Computed values

compound; space group; case; functional; computed smallest direct band-gap energy Eg,dir [eV]
MgSbO3; R3; no spin; r2SCAN; 2.46